DFT results

| crystal | case | functional | remark | quadrupole coupling C_Q of ¹¹⁵In [MHz] |
|---|---|---|---|---|
| amorphous InGaZnO4 of low density (5.53 g/cm³) | In atom (bonded to 5 O; 3.23 Å from the defect) at interstitial H (charge +1; as a hydroxyl; nearest metals Ga at 2.3 Å, In at 2.8 Å, In at 2.9 Å, In at 3.2 Å and In at 3.3 Å) | LAK on r2SCAN geometries | such values missed their lab check, which had only other elements; a learned potential made the glass; the sign means little, as η is near 1 | 165 |